{"compound": "orthorhombic ordered Zr1.5Hf1.5N4", "space_group": "Imm2", "method": "PET-OMAD-S (machine-learned potential)", "volume [Å3/atom]": 13.1}
{"compound": "perovskite Sc3AlN", "method": "DFT (LDA)", "ΔHf [eV atom⁻¹]": -1.29}
{"compound": "orthorhombic ordered Hf0.25Zr0.75N", "space_group": "Cmmm", "system": "biaxially strained by +1.6% in the (010) plane, cell otherwise fixed", "method": "DFT (PBEsol)", "average DOS within approximately ±0.2 eV of the Fermi level [states/eV per atom]": 0.331, "energy relative to the unstrained structure [meV per atom]": 12.65, "average in-plane stress (σxx + σyy)/2 (tensile > 0) [GPa]": 10.27}
{"compound": "tetragonal Sr3Hf3Al2C2", "space_group": "P-4m2", "method": "DFT (r2SCAN)", "remark": "doubtful: it includes the strain energy of another functional's geometry", "ΔHf [eV atom⁻¹]": 0.04}
{"compound": "rhombohedral Cd2BiTaO6", "space_group": "R-3", "method": "LAK", "me* [m_e]": 0.48}
{"compound": "tetragonal ordered ZnGe0.25Si0.75N2", "space_group": "P-4", "system": "under biaxial strain of +1.6% in the (110) plane", "method": "DFT (LDA)", "computed minimum vertical band gap [eV]": 3.006}
{"compound": "B1 sodium chloride", "system": "+2% strain applied along the [001] axis", "method": "revPBE", "energy relative to the unstrained structure [meV per atom]": 0.438, "tension-positive uniaxial stress [GPa]": 0.562}
{"compound": "As4P3I3", "system": "atomically thin sheet, strained +2% along both in-plane axes", "method": "HSE06@PBE", "remark": "doubtful", "E_vac − E_VBM [eV]": 5.63}
{"compound": "hexagonal NiPtAu2", "space_group": "P-6m2", "method": "DFT (PBE)", "volume [Å3/atom]": 15.8}
{"compound": "rhombohedral GST124", "method": "LDA (VWN)", "average DOS within approximately ±0.2 eV of the Fermi level [states/eV per atom]": 0.299}
{"compound": "monoclinic ordered HfTa0.5Nb0.5C2", "space_group": "C2/m", "system": "under biaxial strain of -3% in the (001) plane", "method": "DFT (r2SCAN)", "volume [Å3/atom]": 11.2}
{"compound": "ZnN2H4Se", "space_group": "P21", "system": "on the lattice of ZnN2H4Te", "method": "HSE06@PBE", "computed Eg [eV]": 3.23}